Simulation summary

* MgAl2Te4 (R-3m): r2SCAN+rVV10 with independent particles and HSE06's gap electronic contribution to the relative permittivity at the independent-particle level 7.09, maximum theoretical power conversion efficiency (PCE) of a solar absorber layer 500 nm thick 16.0 %, abs. coeff. (589 nm) 1.01 per μm
* Na3AuTe2 (R-3c), gap: own, wavelength: 589, thickness: 500: r2SCAN+rVV10 with independent particles and r2SCAN+rVV10's gap electronic contribution to the relative permittivity at the independent-particle level 5.80
* BaHgO2 (P6322): r2SCAN with independent particles and HSE06's gap electronic contribution to the relative permittivity at the independent-particle level 3.98, νd 24.9, polarization anisotropy of the absorption onset 0.35 eV, abs. coeff. (589 nm) 0.00 per μm
* K2Na3Au5H15 (Fmmm): an independent-particle absorption spectrum (r2SCAN, shifted to HSE06's gap) electronic contribution to the relative permittivity at the independent-particle level 9.44, independent-particle birefringence Δn in the long-wavelength limit 1.001, zero-frequency IPA refractive index n(0) 3.07, polarization anisotropy of the absorption onset 0.72 eV, computed energy of the absorption threshold above the fundamental gap 0.08 eV
* K2ICl3 (R-3m), gap: HSE06, wavelength: 589, thickness: 500: PBE with independent particles and HSE06's gap electronic contribution to the relative permittivity at the independent-particle level 2.81
* CsLuF4 (Cmcm), gap: HSE06, wavelength: 589, thickness: 500: r2SCAN with independent particles and HSE06's gap electronic contribution to the relative permittivity at the independent-particle level 2.07
* NaBaCuO3 (P2/m): r2SCAN+rVV10 with independent particles and HSE06's gap electronic contribution to the relative permittivity at the independent-particle level 4.24, polarization anisotropy of the absorption onset 0.28 eV, maximum theoretical power conversion efficiency (PCE) of a solar absorber layer 500 nm thick 10.7 %, abs. coeff. (589 nm) 0.00 per μm
* beta-K2Te2: r2SCAN+rVV10 with independent particles and HSE06's gap electronic contribution to the relative permittivity at the independent-particle level 4.79, polarization anisotropy of the absorption onset 0.40 eV, maximum theoretical power conversion efficiency (PCE) of a solar absorber layer 30 nm thick 8.5 %, abs. coeff. (589 nm) 3.46 per μm
* MgMoO4 (P-421m), gap: HSE06, wavelength: 589, thickness: 500: r2SCAN with independent particles and HSE06's gap electronic contribution to the relative permittivity at the independent-particle level 5.31
* MgIn2Te4 (I-4): r2SCAN with independent particles and rev-vdW-DF2's gap electronic contribution to the relative permittivity at the independent-particle level 9.64, polarization anisotropy of the absorption onset 0.09 eV
* ordered ZrSe1.5S0.5 (R-3m): r2SCAN with independent particles and r2SCAN's gap electronic contribution to the relative permittivity at the independent-particle level 11.21, polarization anisotropy of the absorption onset 0.23 eV
* GeSiHI (P3m1): r2SCAN with independent particles and r2SCAN's gap electronic contribution to the relative permittivity at the independent-particle level 6.92, polarization anisotropy of the absorption onset 1.77 eV